1. CHC adlayer on the Al/Ru-terminated RuAl(110) surface, slab cell with a surface area of 1.01 nm²: r²SCAN+rVV10//rev-vdW-DF2 (remark: not checked against measurements; the slab's lower magnetic state isn't used) mean formation energy per adsorbate (1.0 per nm², against CH4(g) and H2(g)) 2.43 eV, mean formation energy per adsorbate (2.0 per nm², against CH4(g) and H2(g)) 2.35 eV, mean formation energy per adsorbate (3.0 per nm², against CH4(g) and H2(g)) 2.39 eV, mean formation energy per adsorbate (3.9 per nm², against CH4(g) and H2(g)) 2.36 eV, mean formation energy per adsorbate (4.9 per nm², against CH4(g) and H2(g)) 2.59 eV, mean formation energy per adsorbate (5.9 per nm², against CH4(g) and H2(g)) 2.70 eV
2. Si-terminated Mo5Si3(110) with an adlayer of N(CH3)2, slab cell with a surface area of 1.01 nm²: r²SCAN+rVV10//rev-vdW-DF2 (remark: not checked against measurements; a forced packing, past saturation) mean formation energy per adsorbate (7.0 per nm², against CH4(g), NH3(g) and H2(g)) 2.21 eV
3. NH2 adsorbate layer on the mixed Si–Ti termination of C54 TiSi2(131) (axis convention a < b < c), slab cell with a surface area of 1.11 nm²: r²SCAN+rVV10//rev-vdW-DF2 (remark: not checked against measurements; lies above a mixture of thinner and denser layers in rev-vdW-DF2) mean formation energy per adsorbate (12.7 per nm², against NH3(g) and H2(g)) -0.42 eV
4. Me-amd-covered Rh(111), 1.57 nm² cell, Me-amd: N,N'-dimethylacetamidinate: optB88-vdW//rev-vdW-DF2 (remark: not checked against measurements; a forced packing, past saturation) mean formation energy per adsorbate (4.5 per nm², against CH4(g), NH3(g) and H2(g)) 3.94 eV
5. an adlayer of TaCp on Si-terminated TaSi2(10-12), 2.04 nm² cell: r²SCAN+rVV10//rev-vdW-DF2 (remark: not checked against measurements; the surface itself rearranges) mean formation energy per adsorbate (2.0 per nm², against Ta(s), CH4(g) and H2(g)) 4.20 eV, mean formation energy per adsorbate (2.5 per nm², against Ta(s), CH4(g) and H2(g)) 4.30 eV, mean formation energy per adsorbate (2.9 per nm², against Ta(s), CH4(g) and H2(g)) 4.46 eV, mean formation energy per adsorbate (3.4 per nm², against Ta(s), CH4(g) and H2(g)) 4.67 eV
6. adlayer of atomic Mo on Mo(111), slab cell with a surface area of 1.2 nm²: rev-vdW-DF2 (remark: not checked against measurements) mean formation energy per adsorbate (0.8 per nm², against Mo(s)) 0.21 eV, mean formation energy per adsorbate (5.8 per nm², against Mo(s)) -0.01 eV, mean formation energy per adsorbate (17.5 per nm², against Mo(s)) 0.01 eV
7. CN adlayer on the Al/Ni-terminated NiAl(110) surface, slab cell with a surface area of 0.94 nm²: RPBE//rev-vdW-DF2 (remark: not checked against measurements; may be far too high, as forms that rebuild the surface were set aside) mean formation energy per adsorbate (12.8 per nm², against CH4(g), NH3(g) and H2(g)) 3.89 eV
8. layer of surface-bound N(CH3)2 on a (110) slab of tetragonal MoSi2 terminated by both Mo and Si atoms, slab cell with a surface area of 1.25 nm²: rev-vdW-DF2 (remark: not checked against measurements; the surface itself rearranges; a forced packing, past saturation) mean formation energy per adsorbate (7.2 per nm², against CH4(g), NH3(g) and H2(g)) 2.55 eV
9. atomic P overlayer on the Ni-Si co-terminated (111) face of NiSi, slab cell with a surface area of 1.16 nm²: r²SCAN+rVV10//rev-vdW-DF2 (remark: not checked against measurements) mean formation energy per adsorbate (0.9 per nm², against PH3(g) and H2(g)) -1.30 eV, mean formation energy per adsorbate (2.6 per nm², against PH3(g) and H2(g)) -1.27 eV, mean formation energy per adsorbate (5.2 per nm², against PH3(g) and H2(g)) -1.03 eV, mean formation energy per adsorbate (7.8 per nm², against PH3(g) and H2(g)) -0.83 eV, mean formation energy per adsorbate (10.4 per nm², against PH3(g) and H2(g)) -0.65 eV, mean formation energy per adsorbate (13.0 per nm², against PH3(g) and H2(g)) -0.51 eV
10. C adlayer on the Ir(211) surface, slab cell with a surface area of 1.09 nm²: rev-vdW-DF2 (remark: the surface itself rearranges; at best metastable in rev-vdW-DF2; lies above a mixture of thinner and denser layers in rev-vdW-DF2; may be far too high, as forms that rebuild the surface were set aside) mean formation energy per adsorbate (12.8 per nm², against CH4(g) and H2(g)) 2.04 eV
11. atomic P overlayer on Si-terminated RhSi(011) in the MnP structure, with axes b < a < c, slab cell with a surface area of 1.58 nm²: r²SCAN+rVV10//rev-vdW-DF2 (remark: not checked against measurements; at best metastable in rev-vdW-DF2) mean formation energy per adsorbate (16.4 per nm², against PH3(g) and H2(g)) -0.38 eV
12. platinum (111) surface with adsorbed CH3C, slab cell with a surface area of 1.29 nm²: r²SCAN+rVV10//rev-vdW-DF2 mean formation energy per adsorbate (0.8 per nm², against CH4(g) and H2(g)) 0.79 eV, mean formation energy per adsorbate (3.1 per nm², against CH4(g) and H2(g)) 0.94 eV, mean formation energy per adsorbate (4.7 per nm², against CH4(g) and H2(g)) 1.09 eV, mean formation energy per adsorbate (6.2 per nm², against CH4(g) and H2(g)) 1.30 eV, mean formation energy per adsorbate (7.8 per nm², against CH4(g) and H2(g)) 1.52 eV, mean formation energy per adsorbate (8.6 per nm², against CH4(g) and H2(g)) 1.65 eV